DFT results

We ran hybrid DFT (HSE06) on K2CN2 [C2/m] and found that its formation energy is -0.46 eV per atom.
When PdSr₃Ba₂(010) [#63] is calculated with DFT (PBEsol), the work function is 2.59 eV.
When LaB2O4Cl [P-1] is calculated with hybrid DFT (HSE06), the calculated band gap is 6.69 eV.
We ran r2SCAN+rVV10 on Al₂Te₂Se [#9] and found that its shear modulus is 19 GPa and its Young's modulus is 47 GPa.
When Ag₅Ca₂ [#72] is calculated with DFT (r2SCAN), the net magnetic moment is 0.00 μB per atom.
When perovskite RuCaO₃(121) is calculated with DFT (r2SCAN), the work function is 4.63 eV.
When Sc₂Pt₂O₇ [#227] is calculated with DFT (r2SCAN), the formation energy is -2.16 eV per atom.
When Sr2Ca(BO3)2 [C2/c] is calculated with DFT (r2SCAN), the bulk modulus is 87 GPa.